Computed values

compound; symmetry; case; theory; remark; result
the gas-phase dissociation SiI(OMe)3⁺ → Si(OMe)3 + I⁺; -; -; ωB97M-V//ωB97X-D3(BJ); not checked against measurements; energy of dissociation at 0 K 5.03 eV
Zr3Cu2Zn; #227; crystal structure from r2SCAN; r2SCAN; -; "ballistic-limit conductance per cross-sectional area, current crossing the (001) plane 0.409 ×10¹⁵ S/m²; ballistic-limit conductance per cross-sectional area, current crossing the (110) plane 0.406 ×10¹⁵ S/m²; ballistic-limit conductance per cross-sectional area, current crossing the (111) plane 0.410 ×10¹⁵ S/m²"
B(OH)2-OSi(OH)3 + HF + H3O⁺ reaction in water (B-O cleavage, borosilicate glass cluster model); -; reactants plus 3 explicit H2O, preformed etchant complex conc. 1 M, associative mechanism; ωB97M-V/C-PCM//B3LYP-D4; this method missed its lab check; "ΔGRC relative to isolated reactants (T = 25 °C) 29.6 kJ mol⁻¹; first transition-state free energy with respect to infinitely separated reactants (boron–fluorine bond formation and hydrogen transfer, 25 °C) 44.9 kJ mol⁻¹; Gibbs free energy at 25 °C of adduct intermediate Int1 referenced to the infinitely separated reactants 16.6 kJ mol⁻¹; G(INT2, adduct) − G(separated reactants) at 25 °C 2.3 kJ mol⁻¹; ΔG‡(TS3) relative to separated reactants (B–O scission + 2 H transfers, 25 °C) 39.9 kJ mol⁻¹; relative Gibbs energy of the post-reaction complex (25 °C, separated reactants as zero) 26.3 kJ mol⁻¹"
hydrolytic cleavage of the zirconium–oxygen bond of the ZrO2 model compound Zr(OH)2F-OZr(OH)3 by H3O⁺ in aqueous acid; -; hydrolysis in 1 M etchant with 3 extra explicit solvent waters; LC-ωPBE-D3(BJ)/SMD//B3LYP-D4; "this method missed its lab check; the metal has fewer neighbors than in many solids, so may react far more easily than its film; the metal may hold too few waters; ωB97M-V's barriers on metals are below measured ones; forms with a further bridge, which can be much lower, were left out"; "free energy of activation ΔG_act (25 °C, max. rise from reactants or any prior minimum) 58.7 kJ mol⁻¹; log10 of the reaction rate per bond in 1/s from the Eyring equation at 25 °C with 1 M etchant 2.5"
substrate-free film with 6 layers of cations cut parallel to (100) from a theta-phase Al2O3 crystal (C2/m); -; hkl for a 11.8 × 2.9 × 5.6 Å cell, 2×1 in-plane cell, +1 NH3 per face per 33 Å²; one-shot HSE06 on r2SCAN+rVV10 orbitals and geometries; not checked against measurements; "surface formation energy (mean of both faces, relative to the crystal and free NH3 at 0 K) 0.33 J m-2; energy relative to bulk corundum (α phase, R-3c) and isolated NH3 at 0 K 100.9 meV per cation; energy of the crystal that it was cut from relative to the bulk α (corundum, R-3c) phase 45.1 meV per cation; adsorption energy per NH3 relative to the bare film (negative if favorable) -0.705 eV"
Zr5CuSb3; #193; crystal structure from r2SCAN; r2SCAN + Boltzmann transport with a constant mean free path; "this method missed its lab check; so anisotropic that a polycrystal's value can lie far from the mean"; "apparent carrier concentration from the magnitude of the mean Hall coefficient at 295 K 1.36 ×10²² cm⁻³; μH/λ at 295 K (mean free path λ in nm) 1.95 cm2/V·s"
bixbyite indium oxide; -; pair made of a Ti dopant on an In site and an In vacancy defect, charge -1, spin 1/2, on the In site with 6 O at a mean 2.18 Å and the In site with 6 O at a mean 2.19 Å, about C1 symmetry, nucleus: In with 6 O at 2.16 to 2.20 Å, 2.2 Å from the atom with the most spin; HSE06; "this charge is never the stable one; the isotropic part lacks core polarization"; "smallest-magnitude principal value of the ¹¹⁵In hyperfine tensor -159 MHz; principal ¹¹⁵In hyperfine coupling constant of intermediate magnitude -160 MHz; ¹¹⁵In hyperfine A-tensor eigenvalue with the largest absolute value -162 MHz"
hydroxylated α-cristobalite SiO2(101) (4.9 OH/nm², single silanols); -; etch step (*O)3SiF + HF(g) + MeOH(g) → (*O)2SiF2 + *OH + CH3OH(g) (HF breaking the Si-O back bond, with MeOH as the proton's relay), 1.63 nm² slab model; r2SCAN+rVV10; -; "highest occupied orbital energy of the initial slab on the absolute vacuum scale -8.21 eV; E_LUMO (slab, before reaction, vs. vacuum) -1.53 eV; highest occupied eigenvalue of the reacted slab, referenced to the vacuum level, with no gas-phase products present -8.24 eV; slab LUMO energy vs. vacuum after reaction, with any gas-phase product removed -1.79 eV"
gas-phase reaction Ta(iBu)F4 → TaF4 + iBu; -; -; ωB97M-V//PBE0-D3(BJ); -; "bond dissociation energy at 298 K (as an enthalpy) 278.7 kJ mol⁻¹; ΔrG (298 K, 1 bar) 223 kJ mol⁻¹; ΔrG (500 K, 1 bar) 183 kJ mol⁻¹; ΔrG (700 K, 1 bar) 143 kJ mol⁻¹"
NH2/NH-terminated amorphous Si3N4 (4.3 NH2/nm², 4.3 NH/nm²); -; "bis(cyclopentadienyl)ruthenium adsorbed on a full inhibitor layer of acetic acid (bound by AcOH + NH2* → C2H3O2* + NH3; 4.3 per nm²), slab cell with a surface area of 1.16 nm²"; optB88-vdW//r2SCAN+rVV10; "not checked against measurements; one patch of a glass that a learned potential made; the slab has a lower form"; molecular E_ads, negative for exothermic adsorption -0.94 eV
a free-standing (100) film of 4 cation layers cut from anatase (I41/amd) TiO2; -; bare; HSE06 on r2SCAN+rVV10 geometries; "not checked against measurements; these methods wrongly put other TiO2 phases below rutile"; "energy relative to bulk rutile (P42/mnm) 264.4 meV per cation; ΔE_bulk of the parent crystal vs. rutile (P42/mnm) -91.7 meV per cation"
aq. H2O2 oxidation of GeH(SiH3)F-SiH3 (Ge-Si bond, SiGe cluster model); -; stepwise oxidation mechanism, 3 additional explicit waters, etchant concentration 1 mol/L; ωB97M-V/C-PCM//B3LYP-D4; "this method missed its lab check; no saddle was found, so a constrained structure stands in for it"; G(TS2) − G(separated reactants) for the Ge–Si bond-breaking step at 25 °C 97.2 kJ mol⁻¹
CHCCCHCHC adsorbed on Ir(211); -; -; optB88-vdW//rev-vdW-DF2; the same calculation in rev-vdW-DF2 missed its lab check; formation energy relative to CH4(g) and H2(g) 5.87 eV
ZrO2 in the tetragonal P42/nmc structure with Gd replacing 6.25% of the cations, charge-balanced by vacancies on 1.56% of the O sites; -; zero stress, one Zr30Gd2O63 special quasirandom structure (SQS); r2SCAN+rVV10; not checked against measurements; mean optical dielectric constant 5.05
wurtzite GaN; P63mc; F on N's site next to F on N's site, charge +2, C1 symmetry, local vibrational mode: the highest of 2, in a phonon gap; r2SCAN; -; "modal KE fraction on the defect F with the smaller d_min(F–Ga) 0.59; kinetic energy fraction of the mode localized on a Ga neighbor at 2.02 Å from the defect F 0.11; fraction of the mode's kinetic energy on the defect F atom that is farther from its nearest Ga 0.08; kinetic energy fraction of the mode localized on a Ga neighbor at 2.11 Å from the defect F 0.04; vibration angle from the c-axis for the defect F atom that is closer to its nearest Ga neighbor 71 degrees"
nitrided SiO2 on Si(001); -; "Si atom (bonded to 3 Si at 2.31 to 2.35 Å; 0.0 Å from the defect's centre; 0.6 Å into the Si from the interface) at a Si dangling bond (backed by three Si, a model of the Pb1 centre) (charge 0; spin moment 1 μB; 0.6 Å into the Si from the interface) in a stack"; HSE06; one small model of the interface; IAO partial charge on Si in the ground state -0.10 e
interstitial H at the (211) twin grain boundary in C11b WSi2; -; A = 0.85 nm² per solute; PBEsol; not checked against measurements; minimum segregation energy over all sites, referenced to an interstitial site in bulk WSi2 (negative = attractive) -0.82 eV
L12 Al3Lu; #221; crystal structure from r2SCAN; r2SCAN; -; "ballistic-limit conductance per cross-sectional area, current crossing the (001) plane 0.574 ×10¹⁵ S/m²; ballistic-limit conductance per cross-sectional area, current crossing the (110) plane 0.569 ×10¹⁵ S/m²; ballistic-limit conductance per cross-sectional area, current crossing the (111) plane 0.544 ×10¹⁵ S/m²"
amorphous indium gallium zinc oxide with an atomic ratio of In:Ga:Zn = 3:1:2; -; "In atom (bonded to 5 O; 2.77 Å from the defect) at interstitial H (charge +1; as a hydroxyl; nearest metals Ga at 2.7 Å, In at 2.8 Å, In at 2.8 Å, In at 2.8 Å and Zn at 2.9 Å)"; r2SCAN; "not checked against measurements; a learned potential made the glass; includes a lasting rearrangement of the glass; without the cell's charged background, about 0.2 eV higher per unit of positive charge; with the core hole its sign may differ"; "In 1s binding energy shift in the initial-state approximation, relative to the In mean in the pristine film 0.45 eV; initial-state ΔBE(In 1s) vs. the same atom without the defect 0.20 eV"
initially clean Cu(110) after adsorption of 11.2 S atoms per nm²; -; reaction S(g) → S(surface), A = 0.72 nm² per surface cell; rev-vdW-DF2//r2SCAN+rVV10; "r2SCAN+rVV10 missed its lab check; a rebuilt layer, which a real surface needn't reach"; average reaction energy from zero to this coverage -4.22 eV
gas-phase reaction e + LaOCl → LaO + Cl⁺ + 2e; -; -; CCSD(T)//ωB97X-D3(BJ); not checked against measurements; thermodynamic threshold energy at 0 K 17.69 eV
D022-TiGa3; #139; (101) surface orientation, in-plane transport direction orthogonal to [010], no grain boundaries, purely diffuse surface scattering; r2SCAN + a Boltzmann size-effect model; "not checked against measurements; its bulk resistivity comes from a calculation that missed its lab check"; "ρ_film (5 nm, 295 K) 27.6 μΩ·cm; ρ_film (10 nm, 295 K) 20.1 μΩ·cm; ρ_film (20 nm, 295 K) 16.2 μΩ·cm"
bare InP(001)(2×4) mixed-dimer surface; -; reaction P2(g) → P2* (adsorption of a growth species), lateral cell area of 2.77 nm²; RPBE//r2SCAN+rVV10; "not checked against measurements; a bond of the slab itself opens"; adsorption energy E(surface + adsorbate) − E(surface) − E(free adsorbate) -1.58 eV
InGaZnO4 in the amorphous phase; -; "Zn atom (bonded to 4 O; to 5 O without the defect; 2.31 Å from the defect) at an O vacancy (charge 0; the missing O was bonded to 1 In, 1 Ga and 2 Zn; nearest metals Ga at 1.7 Å, Zn at 1.8 Å, Zn at 2.3 Å, In at 2.4 Å and Zn at 3.2 Å)"; HSE06 on r2SCAN geometries; "such values missed their lab check; a learned potential made the glass"; ⁶⁷Zn quadrupolar coupling constant C_Q -35.5 MHz
gaseous BH(NMe2)2; -; name: bis(dimethylamino)borane; binary-encounter-Bethe (BEB) theory on Hartree-Fock orbitals with an ωB97M-V threshold; not checked against measurements; "Maxwellian electron-impact ionization rate coefficient at Te = 2 eV 5.5e-16 m³/s; Maxwellian electron-impact ionization rate coefficient at Te = 3 eV 3.6e-15 m³/s; Maxwellian electron-impact ionization rate coefficient at Te = 5 eV 2.2e-14 m³/s; Maxwellian electron-impact ionization rate coefficient at Te = 10 eV 1.1e-13 m³/s"
an isolated pair of neutral Li and Hg atoms; -; lowest electronic state found, relative to the separate atoms; scalar-relativistic MP2; not checked against measurements; "pair potential V(r) at r = 1.3 Å 12.92 eV; pair potential V(r) at r = 1.4 Å 9.127 eV; pair potential V(r) at r = 1.5 Å 6.506 eV; pair potential V(r) at r = 1.6 Å 4.673 eV; pair potential V(r) at r = 1.8 Å 2.389 eV; pair potential V(r) at r = 2 Å 1.158 eV"
tetragonal (P42/nmc) Hf0.5Zr0.5O2 with Sn on 6.25% of the cation sites; -; stress-free, one quasi-random Hf15Zr15Sn2O64 cell; r2SCAN+rVV10; -; "average QTAIM atomic charge of Sn 2.58 e; average QTAIM atomic charge of Hf 2.73 e; average QTAIM atomic charge of Zr 2.70 e; average QTAIM atomic charge of O -1.35 e"
gaseous MoOFCl⁻; -; doublet, anion of: chlorofluorooxomolybdenum; B2GP-PLYP-D3(BJ)//ωB97X-D3(BJ); -; quartet-state electronic energy with respect to the doublet state 0.39 eV
beryllium–krypton neutral-atom pair in isolation; -; most stable electronic state found, E = 0 for the dissociated atoms; scalar-relativistic Hartree-Fock; not checked against measurements; "pair potential V(r) at r = 0.35 Å 905.3 eV; pair potential V(r) at r = 0.4 Å 658.5 eV; pair potential V(r) at r = 0.45 Å 482.9 eV; pair potential V(r) at r = 0.5 Å 360.2 eV; pair potential V(r) at r = 0.6 Å 213.1 eV; pair potential V(r) at r = 0.7 Å 136.2 eV"
Ga2O3 in the amorphous phase; -; "O atom (bonded to 3 Ga; 3.75 Å from the defect) at an O vacancy holding two H (charge 0; as two H on metals; the missing O was bonded to 3 Ga; nearest metals Ga at 1.7 Å, Ga at 1.9 Å, Ga at 2.1 Å, Ga at 2.9 Å and Ga at 3.2 Å)"; r2SCAN; "such values missed their lab check; a learned potential made the glass"; "nuclear quadrupole coupling constant C_Q of ¹⁷O 7.39 MHz; ηQ 0.33"
aqueous Ge-Si scission with HCl as the etching species (GeH2(SiH3)-SiH3 cluster for SiGe); -; 3 extra explicit H2O, [preassociated etchant] = 1 M, direct route, no adduct; B3LYP-D4/C-PCM; "this method missed its lab check; ωB97M-V's barriers for Ge and SiGe are far above those from measured etch rates"; Gibbs free energy at 25 °C of the upper point relative to the lower point (points taken from the ωB97M-V barrier) 158.7 kJ mol⁻¹
4H-silicon carbide; -; C vacancy defect, C k-site, spin moment 1 μB at q = +1, 0 μB at q = 0, not the ground-state structure at q = 0 but a metastable one; DD-r2SCAN; "a lower electronic state was found; such values missed their lab check"; "FWHM at 0 K of the luminescence from electron capture by a centre of charge +1 0.41 eV; 0 K emission peak width (FWHM) for capture of a VBM hole by the 0 charge state 0.45 eV"